DFT results

Crystal & Space group & Method & Remark & ΔEf [eV per atom] \\
\hline
ordered AgGaS₀.₅Se₁.₅ & P3m1 & PBE+D4 & doubtful: it includes the strain energy of another functional's geometry & -0.1 \\
Se₃Sn₂Zn & P3̄m1 & SCAN & doubtful: it includes the strain energy of another functional's geometry & -0.4 \\
ordered GeZr₀.₅Hf₀.₅O₃ & P4/mmm & SevenNet-0 (machine-learned potential) & - & -2.1 \\
laffittite (AgAsHgS₃) & - & r2SCAN & - & -0.2 \\